{"formula": "Tl2IrBr2F4", "sg": "No. 12", "xc": "r2SCAN+rVV10", "heat of formation [eV atom⁻¹]": -1.4}
{"formula": "Zr4WC5", "sg": "R-3m", "xc": "r2SCAN", "heat of formation [eV atom⁻¹]": -0.8}
{"formula": "FeMoO4F", "sg": "No. 15", "xc": "r2SCAN+U", "heat of formation [eV atom⁻¹]": -2.0}
{"formula": "Ti8CoNi3", "sg": "No. 123", "xc": "r2SCAN", "heat of formation [eV atom⁻¹]": -0.3}
{"formula": "Rb2AgU3S8", "sg": "No. 8", "xc": "r2SCAN+rVV10", "heat of formation [eV atom⁻¹]": -1.5}
{"formula": "CaZn2AlSi", "sg": "No. 119", "xc": "r2SCAN", "heat of formation [eV atom⁻¹]": -0.3}
{"formula": "Na2Sr2MoO6", "sg": "No. 12", "xc": "r2SCAN", "heat of formation [eV atom⁻¹]": -2.4}
{"formula": "ErRe2", "sg": "No. 194", "xc": "r2SCAN", "heat of formation [eV atom⁻¹]": -0.3}
{"formula": "HfNiPdGa", "sg": "No. 216", "xc": "r2SCAN", "heat of formation [eV atom⁻¹]": -0.6}
{"formula": "NaSr3TaS6", "sg": "R-3c", "xc": "r2SCAN", "heat of formation [eV atom⁻¹]": -1.9}
{"formula": "Zr2Ir6B", "sg": "No. 123", "xc": "r2SCAN", "heat of formation [eV atom⁻¹]": -0.8}
{"formula": "TiMnCoPt", "sg": "No. 216", "xc": "r2SCAN", "heat of formation [eV atom⁻¹]": -0.6}
{"formula": "LiTl3U2Se6", "sg": "No. 12", "xc": "r2SCAN+rVV10", "heat of formation [eV atom⁻¹]": -1.1}
{"formula": "Nb5V2", "sg": "No. 139", "xc": "r2SCAN", "heat of formation [eV atom⁻¹]": 0.0}
{"formula": "SrCrO3", "sg": "No. 11", "xc": "r2SCAN+U", "heat of formation [eV atom⁻¹]": -2.6}
{"formula": "MgNbIrZn", "sg": "No. 216", "xc": "r2SCAN", "heat of formation [eV atom⁻¹]": -0.4}
{"formula": "La3TeO7", "sg": "No. 63", "xc": "r2SCAN", "heat of formation [eV atom⁻¹]": -2.9}
{"formula": "TiPt6Sn", "sg": "No. 123", "xc": "r2SCAN", "heat of formation [eV atom⁻¹]": -0.7}
{"formula": "YMg5Rh6", "sg": "No. 65", "xc": "r2SCAN", "heat of formation [eV atom⁻¹]": -0.5}
{"formula": "Cu(BF4)2", "sg": "No. 12", "xc": "r2SCAN+rVV10", "heat of formation [eV atom⁻¹]": -2.7}
{"formula": "Ac2BiI2", "sg": "No. 166", "xc": "r2SCAN+rVV10", "heat of formation [eV atom⁻¹]": -1.5}
{"formula": "V3RuRh6", "sg": "P21/m", "xc": "r2SCAN", "heat of formation [eV atom⁻¹]": -0.4}
{"formula": "BaPaUO6", "sg": "No. 163", "xc": "r2SCAN", "heat of formation [eV atom⁻¹]": -3.6}
{"formula": "Tl3Mn2CrTe6", "sg": "No. 12", "xc": "r2SCAN+rVV10", "heat of formation [eV atom⁻¹]": -0.4}
{"formula": "C12H12N2O5", "sg": "No. 2", "xc": "r2SCAN+rVV10", "heat of formation [eV atom⁻¹]": -0.3}
{"formula": "La7Ga3N2", "sg": "No. 65", "xc": "r2SCAN", "heat of formation [eV atom⁻¹]": -0.8}
{"formula": "CeRu2SiC", "sg": "Cmcm", "xc": "r2SCAN", "heat of formation [eV atom⁻¹]": -0.6}
{"formula": "La12Fe6Ge", "sg": "No. 204", "xc": "r2SCAN", "heat of formation [eV atom⁻¹]": 0.1}
{"formula": "La3Mg4Si4", "sg": "Immm", "xc": "r2SCAN", "heat of formation [eV atom⁻¹]": -0.5}
{"formula": "CaNi3PtB", "sg": "No. 191", "xc": "r2SCAN", "heat of formation [eV atom⁻¹]": -0.5}
{"formula": "Ta2Ru5CuB2", "sg": "No. 127", "xc": "r2SCAN", "heat of formation [eV atom⁻¹]": -0.4}
{"formula": "LiIn2GaF6", "sg": "Fm-3m", "xc": "r2SCAN", "heat of formation [eV atom⁻¹]": -2.5}